DFT results

With HSE06, we obtain for the PtCoW2(100) surface in I4/mmm (9.4 Å thick film) (remark: doubtful: it includes the strain energy of another functional's geometry) a surface energy of 3.51 J/m2.
With PET-OMat-S (machine-learned potential), we obtain for the (100) surface of Pt2Al in Pnma (8.1 Å film) a surface energy of 1.74 J/m2.
Calculations on the Ni2Nb2GeSi(010) surface in Pmc21 (14.2 Å thick film) with HSE12s (remark: doubtful: it includes the strain energy of another functional's geometry) yield a surface energy of 2.67 J/m2.
With HSE06, we obtain for the Hg2MgTe3(100) surface in Cmc21 (20.6 Å thick film) a surface energy of 0.09 J/m2.
Calculations on the PdRhFe(110) surface in P4/nmm (3.8 Å thick film) with HSE06 (remark: doubtful: it includes the strain energy of another functional's geometry) yield a surface energy of 1.79 J/m2.
Calculations on the Ru3V2Zr(110) surface in P4/mmm (6.3 Å thick film) with PBEsol yield a surface energy of 2.63 J/m2.
With HSEsol, we obtain for the (100) surface of CdGe2O5 in P-1 (9.7 Å film) (remark: doubtful: it includes the strain energy of another functional's geometry) a surface energy of 1.19 J/m2.
Calculations on the (10-10) surface of PdNiGe in P-62m (16.1 Å film) with HSE06 (remark: doubtful: it includes the strain energy of another functional's geometry) yield a surface energy of 1.63 J/m2.
With r2SCAN, we obtain for the Mo3W4(11-20) surface in R3m (4.4 Å thick film) a surface energy of 3.17 J/m2.
Calculations on the (100) surface of Al4Si in I4/m (12.5 Å film) with HSE06 (remark: doubtful: it includes the strain energy of another functional's geometry) yield a surface energy of 1.01 J/m2.
Calculations on the SnCoY(100) surface in Pnma (7.2 Å thick film) with MACE-MPA-0 (machine-learned potential) yield a surface energy of 1.34 J/m2.
Calculations on the Al3Ga2Mg2(100) surface in C2/m (9.5 Å thick film) with PBEsol yield a surface energy of 0.81 J/m2.
Calculations on the (11-20) surface of La2Pt3NiIn2 in P3m1 (6.9 Å film) with PBEsol yield a surface energy of 1.18 J/m2.
With r2SCAN+SOC, we obtain for the L1₂-ordered AgPd3(111) surface (11.3 Å thick film) (remark: doubtful: it includes the strain energy of another functional's geometry) a surface energy of 1.38 J/m2.
With PET-OMat-S (machine-learned potential), we obtain for the (11-20) surface of La2RhSe in R-3m (8.2 Å film) a surface energy of 0.80 J/m2.
Calculations on the SnAl2Sr3Ge(100) surface in Imm2 (8.7 Å thick film) with PBEsol yield a surface energy of 0.89 J/m2.